DFT results

r2SCAN+rVV10 run on K3PmDy2S6 (C2/m) finished: m_e* = 0.55 m₀
DFT-r2SCAN run on Sc6Ge2Se3S (C2/m) finished: bulk resistivity times mean free path along the axis where the product is largest = 27.2 ×10⁻¹⁶ Ω m²
r2SCAN+rVV10 run on defect chalcopyrite CdAl2Te4 (I-4) finished: tellurium 5p band centre (filled states only, valence band top at zero) = -2.01 eV
DFT-r2SCAN run on V5Mo2Al (I4/mmm) finished: unscreened free-electron (Drude) plasma energy = 4.61 eV, minimum Drude plasma frequency over polarization directions = 4.52 eV, first (lowest) plasmon energy = 21.69 eV, plasmonic FOM (−Re ε/Im ε) at 633 nm = 0.03, solar absorptivity of the opaque material = 36 %, daylight transmittance of a 10 nm film = 18 %
DFT-r2SCAN run on IrSi4P4 (P1) finished: electronic DOS at the Fermi energy = 0.38 per eV per atom
r2SCAN+rVV10 run on ZnGeF4 (C2/c) finished: m_e* (2° from [001]) = 0.49 m₀, electron m* (∥ b) = 0.62 m₀, electron mass in a direction 2° away from the perpendicular to the b–c plane = 1.0 m₀
r2SCAN+rVV10 run on Cs3Y2USe6 (C2/m) finished: energy above the convex hull = 3 meV atom⁻¹, energy of cohesion = 4.67 eV atom⁻¹, density = 5.44 g cm⁻³, heat of formation with spin-orbit effects included = -1.891 eV atom⁻¹
r2SCAN+rVV10 run on Sr2GeSe2S2 (P21/m) finished: m_e* (3° from [001]) = 0.32 m₀, electron m* (∥ b) = 0.91 m₀, electron mass in a direction 3° away from the perpendicular to the b–c plane = 8.0 m₀